First-principles data

PET-MAD-S 1.6 (machine-learned potential) gives BaRa2Ga3Si3H3 (R3) a Hill-averaged shear modulus G_H of 29.10 GPa, a Young's modulus E in the Hill approximation of 71.65 GPa, a second-order elastic constant C11 of 95.50 GPa, a second-order elastic constant C12 of 18.37 GPa, a second-order elastic constant C13 of 28.00 GPa and a second-order elastic constant C33 of 63.74 GPa.

DFT-LDA gives Li3PrBi2 (P-3m1) a DOS near E_F (about ±0.2 eV) of 2.785 states/eV per atom, a spin polarization ratio near the Fermi energy of 95.00 % and a maximum site-projected spin moment of 2.480 Bohr magnetons.

r2SCAN meta-GGA predicts that NaAgTa2N4 (P1) (at 4 GPa) has an atomic volume of 14.6 A^3/atom.

r2SCAN meta-GGA gives U2Nb (P6/mmm) a DOS near E_F (about ±0.2 eV) of 1.417 states/eV per atom and an average Fermi velocity of 2.455 10⁵ m/s.